Simulation summary

## wurtzite gallium(III) nitride, vacancy-Ge pair (Va_N–Ge_Ga), lowest-energy configuration for each charge state
DFT-HSE06 results
remark: not checked against measurements
change in formation energy at a hydrostatic volume change of -1.5% (charge +1, Fermi level at the valence band top): -19 meV
change in formation energy at a hydrostatic volume change of +1.5% (charge +1, Fermi level at the valence band top): 5 meV
change in formation energy at -2% biaxial strain in the (001) plane (charge +1, Fermi level at the valence band top): -267 meV
change in formation energy at +2% biaxial strain in the (001) plane (charge +1, Fermi level at the valence band top): 268 meV
change in formation energy at -1% strain under uniaxial stress along [100] in the most favourable orientation (charge +1, Fermi level at the valence band top): -2 meV
change in formation energy at +1% strain under uniaxial stress along [100] in the most favourable orientation (charge +1, Fermi level at the valence band top): 65 meV

## gas-phase reaction Cu(acac) + H2O → Cu(OH) + Hacac, acac: acetylacetonato
ωB97M(2)//PBE0-D3(BJ) results
remark: not checked against measurements
reaction enthalpy at 298 K: 122.2 kJ/mol

## anatase polymorph of TiO2 with 2 Y and 1 W incorporated substitutionally at Ti sites for every 8 formula units, most stable of the configurations tested, unstressed, P1 space group
r2SCAN+rVV10 results
remark: not checked against measurements; the anatase cell is partly reconstructed
mean bond length of Ti: 1.925 Å
shortest bond of Ti: 1.839 Å
effective coordination number of Ti: 5.5
largest displacement of Ti from its ideal site: 0.78 Å
mean bond length of Y: 2.297 Å
shortest bond of Y: 2.180 Å

## diamond cubic Si in Fd-3m, interstitial N, net spin 0 μB at charge +1 and 1 μB at charge 0
HSE06 + one-dimensional multiphonon theory results
remark: such values missed their lab check badly, and real capture can be far faster
direct multiphonon capture cross-section at 300 K (hole capture at charge 0): 8e-19 cm²
direct multiphonon capture cross-section at 150 K (hole capture at charge 0): 1.1e-19 cm²
direct multiphonon capture cross-section at 450 K (hole capture at charge 0): 3.1e-18 cm²
direct multiphonon capture coefficient at 300 K (hole capture at charge 0): 1.2e-11 cm³/s
activation energy of the capture cross-section near 300 K (hole capture at charge 0): 0.09 eV

## gas-phase reaction InMe2(nPr) → InHMe2 + propene
transition-state theory on CCSD(T)//PBE0-D3(BJ) results
remark: not checked against measurements
log10 of the high-pressure rate constant in s⁻¹ (200 °C): -3.6
log10 of the high-pressure rate constant in s⁻¹ (300 °C): -0.7
log10 of the high-pressure rate constant in s⁻¹ (400 °C): 1.4

## alpha-aluminum oxide in #167, vacancy-vacancy pair (Va_O–Va_Al), lowest-energy configuration for each charge state
DD-r2SCAN results
remark: the supercell may bias an open shell's anisotropy; not checked against measurements
slope of the formation energy with tensile biaxial strain in the (001) plane (charge 0): -83 meV/%
slope of the formation energy with tensile strain under uniaxial stress along [100] (charge 0, minimum over orientations): -76 meV/%
slope of the formation energy with tensile strain under uniaxial stress along [100] (charge 0, maximum over orientations): 12 meV/%

## bare (100)-oriented copper surface, ordered monolayer of the phosphonic acid C4H11O3P (R-PO(OH)2 → RPO3H* + ½ H2, R = butyl), molecules packed at 3.94 per nm², 1 to a cell
BEEF-vdW on rev-vdW-DF2 geometries results
remark: this kind of calculation missed its lab check; such changes were mostly too negative
change in work function on coating: -1.14 eV

## interfacial S in the Cu(111)/N-TaN(0001) coincidence interface (N-terminated TaN, WC structure type), solute coverage 1 atom per 0.66 nm², 4:3 coincidence cell, 30° rotation, TaN strained -0.6% and -0.6%
RPBE results
remark: the same calculation in r2SCAN missed its lab check; an idealized interface, with no sites tried inside the TaN; the fracture surfaces are metastable
Rice-Wang change in the work of separation per solute atom (negative if embrittling) (solute on the Cu fracture surface): -1.97 eV

## bare Ru(0001) versus methylated amorphous SiO2 (a model of SiOCH), with 2.8 Si-CH3 and 1.4 OH per nm², initial uptake of tricarbonyl(2,3-dimethylbutadiene)ruthenium after the inhibitor acetic acid (100 Pa; a full layer wherever it stays), precursor at 10 Pa
transition-state theory on optB88-vdW//r2SCAN+rVV10 (no better than guessing on published processes) results
remark: r2SCAN+rVV10 missed its lab check on sticking probabilities; first steps on ideal surfaces, not a film's selectivity; one patch of a glass that a learned potential made; the slab may have a lower form; this approach missed its lab check on selectivity; uptake on Ru(0001) is rough; uptake on SiOCH may be too high
log10 of the uptake rate on Ru(0001) over that on SiOCH (150 °C): -12.4
log10 of the uptake rate on Ru(0001) over that on SiOCH (250 °C): -10.2
log10 of the uptake rate on Ru(0001) over that on SiOCH (350 °C): -8.8

## the gas-phase dissociative ionization e⁻ + BOF2 → BOF + F⁺ + 2 e⁻
ωB97M-V//ωB97X-D3(BJ) results
remark: not checked against measurements
thermochemical threshold energy at 0 K: 20.58 eV

## intermediate 2 of the Si(NH2)2(OH)-NHSiH3 + H2SO4 reaction (Si–N cleavage, aqueous, silicon nitride cluster model), 3 further explicit waters, etchant at 1 mol/L, its parts already together, associative path; at this point: adduct
ωB97M-V/SMD//B3LYP-D4 results
Si-N Wiberg bond order (bond to the leaving group): 0.69
intrinsic atomic orbital charge on the central Si: 1.75 e
intrinsic atomic orbital charge on the leaving N: -1.20 e

## Bi 6-mer on monolayer hexagonal BN, most stable cluster geometry obtained, surface reaction not included
rev-vdW-DF2 results
remark: the same calculation in r2SCAN+rVV10 missed its lab check
binding energy per atom against isolated adatoms (positive if bound): 2.14 eV
energy to detach one atom as an isolated adatom: 2.65 eV
binding energy per atom against free atoms (positive if bound): 2.32 eV
energy to split into adsorbed clusters of 4 and 2 atoms: 1.20 eV
energy to split into adsorbed clusters of 3 and 3 atoms: 2.57 eV

## dimolybdenum nitride (Mo2N) in #141, H randomly substituted for N, 36% of N sites, equivalent to 12.0 per 100 total lattice sites, no thermal vibrations, isotropic average
LDA + Kubo-Greenwood on PBEsol geometries results
remark: not checked against measurements; the perfect host distorts too; even the perfect host changes shape in PBEsol, so it may not keep this structure
residual resistivity: 70.3 μΩ cm
residual resistivity per defect concentration: 5.9 μΩ cm per % of sites

## a C dangling bond (backed by three C, a C on a Si site of the top layer) near the interface of SiO2 on the polar faces of 4H-SiC (model 4), 1.1 Å into the 4H-SiC from interface 1, the Si face, (0001), of 4H-SiC against SiO2
TASK results
remark: one site in one model; the same calculation in HSE06 failed its lab check
transition level above valence band of 4H-SiC (+1/0): 1.17 eV

## CuCl + CH4 → CuH(CH3)Cl (gas phase, oxidative addition)
ωB97M-V//ωB97X-D3(BJ) results
Eckart tunneling factor at the highest transition state (100 °C, triplet path): 4.2
Eckart tunneling factor at the highest transition state (200 °C, triplet path): 2.2
Eckart tunneling factor at the highest transition state (300 °C, triplet path): 1.7
Eckart tunneling factor at the highest transition state (400 °C, triplet path): 1.5

## wurtzite GaN with Mg on 2.08% of the cation sites and O on 2.08% of the anion sites, stress-free, one quasi-random Ga47MgN47O cell, uniform polarization reversal through the layered hexagonal structure
DFT (LDA) results
spontaneous polarization (half the charge switched along c): 134.9 μC/cm²

## Mn impurity at the hcp Ru (11-23)[1-100] symmetric tilt GB, replacing Ru, 1.21 solute atoms per nm²
PBEsol + Landauer transport results
remark: the same calculation in r2SCAN missed its lab check on pure metals' clean boundaries; what a magnetic solute adds depends strongly on the functional; may not be converged
specific resistance of one spin channel alone (spin up): 1.30 fΩ m²
specific resistance of one spin channel alone (spin down): 1.30 fΩ m²

## MoSi2 in I4/mmm, C11b structure, in tension along [111], other stresses relaxed
DFT-r2SCAN results
remark: past the first instability in r2SCAN
shortest Si-Si distance (among the unstrained crystal's neighbours, at the highest stress): 2.58 Å
longest Si-Si distance (among the unstrained crystal's neighbours, at the highest stress): 3.09 Å
shortest Mo-Si distance (among the unstrained crystal's neighbours, at the highest stress): 2.57 Å
longest Mo-Si distance (among the unstrained crystal's neighbours, at the highest stress): 3.03 Å

## HfO2 in Pca21, N on O's site next to interstitial H, charge -2, at a 4-fold site of O, C1 symmetry
HSE06 at r2SCAN's lattice results
mean distance from H to 2 Hf neighbours (for the defect's H): 1.991 Å
mean distance from N to 4 Hf neighbours (for the defect's N): 2.119 Å

## gas-phase reaction Ni(dmap)2 → Ni(dmap)(CH3) + CH3N(CH3)CH2CHO, dmap: 1-dimethylamino-2-propoxide
optB88-vdW//PBE0-D3(BJ) results
remark: not checked against measurements; a ground state's spin is unsure
reaction enthalpy at 298 K: 269.0 kJ/mol

## interstitial H in amorphous In-Ga oxide (In:Ga = 1:2), 180-atom sample no. 8
DFT-HSE06 results
remark: a learned potential made the glass; the activation energy is too high, to judge by measurements
long-range migration barrier from the deepest site (charge +1): 1.76 eV

## transition state of the gas-phase protolysis Ru(EtCp)(dmpd) + HCOOH → Ru(EtCp)(HCOO) + Hdmpd, singlet path; Hdmpd: 2,4-dimethyl-1,3-pentadiene, dmpd: 2,4-dimethylpentadienyl
ωB97X-D3(BJ) results
magnitude of the imaginary frequency: 1195 cm-1
Ru-H distance (additional bond between the two reactants): 1.90 Å
Ru-H Mayer bond order (additional bond between the two reactants): 0.28
total Hirshfeld charge on the first reactant's atoms: 0.16 e

## amorphous Al2O3 on amorphous In3GaZn2O8, O vacancy with added 2 H (charge +2; 2.0 Å into the amorphous In3GaZn2O8 from the interface; nearest its centre are H at 1.2 Å, O at 1.2 Å and H at 1.3 Å) in a stack
PBEsol on HSE06 geometries results
remark: atoms' shifts narrowly missed their lab check; one small model of the interface; includes a wider rearrangement of the stack; the passivant doesn't stay bonded at the defect
initial-state O 1s binding-energy shift caused by the defect (one atom 1.2 Å from the defect's centre): 1.07 eV
initial-state O 1s binding-energy shift caused by the defect (one atom 2.0 Å from the defect's centre): 1.32 eV
initial-state Zn 2p binding-energy shift caused by the defect (one atom 2.1 Å from the defect's centre): 0.99 eV
initial-state In 3d binding-energy shift caused by the defect (one atom 2.6 Å from the defect's centre): 0.33 eV
initial-state O 1s binding-energy shift caused by the defect (one atom 2.7 Å from the defect's centre): 0.35 eV
initial-state In 3d binding-energy shift caused by the defect (one atom 2.9 Å from the defect's centre): 0.98 eV

## Al-for-Ta substitution in a monoclinic HfO2(001) stack with TaN(001) electrodes on both sides, electrode plane in contact with the oxide, interface 1, first shell of 4 N + 1 O, defect coverage 7.5×10¹³ cm⁻²
DFT-r2SCAN results
remark: one site in one model; includes a wider rearrangement of the stack; another form of the defect shifts it differently; only its sign was checked against measurements
shift of the electron barrier (positive if the effective work function rises): -0.14 eV